crystal	symmetry	theory	result
AgHfRbTe₃	P2₁/m	r2SCAN+rVV10	density 6.57 g cm⁻³; energy relative to competing phases -17 meV/atom; cohesive energy of the solid 3.94 eV atom⁻¹
Ge₂Ru₂Tm	I4/mmm	r2SCAN meta-GGA	density 9.90 g cm⁻³; energy relative to competing phases -44 meV/atom; DOS(EF) 0.43 per eV per atom
MgMnO₇P₂	C2	r2SCAN+U	density 3.47 g cm⁻³; energy relative to competing phases -4 meV/atom
AlInO₄Zn	Cmcm	r2SCAN meta-GGA	density 5.59 g cm⁻³; energy relative to competing phases 92 meV/atom; cohesive energy of the solid 4.93 eV atom⁻¹